First-principles data

GaN(0001) with 3 F per 4 outermost Ga atoms, ligand transfer F* + Hacac → acac* + HF, which hands acac to a top Ga atom (originally bonded to 3 N and 3 F), in-plane supercell area: 1.40 nm2
functional: r2SCAN+rVV10
remark: not checked against measurements; other bonds change too; the polar slab has an unscreened field
energy of reaction between the separated reactants and the separated products: -1.61 eV
reaction energy to the adsorbed products, referenced to the separated reactants, excluding desorption: -3.00 eV
desorption energy of the product molecule: 1.39 eV